Computed values

PBEsol with the coupling to phonons run on Rh3Sn [Pm-3m] finished: Sommerfeld constant γ = 16.93 mJ/(mol K²)